Simulation summary

| Formula | Symmetry | System | Functional | Distance from Al to N (the 3 nearest N) [Å] | Stretching force constant between Al and N (the 3 nearest N) [eV/Å²] | Distance from Al to N (the 4th nearest N) [Å] | Stretching force constant between Al and N (the 4th nearest N) [eV/Å²] | Distance from Al to Ga (the nearest Ga) [Å] | Stretching force constant between Al and Ga (the nearest Ga) [eV/Å²] |
|---|---|---|---|---|---|---|---|---|---|
| wurtzite GaN | P63mc | interstitial Al, charge +1 | r2SCAN meta-GGA | 1.92 | 7.7 | 2.01 | 2.2 | 2.21 | 14.6 |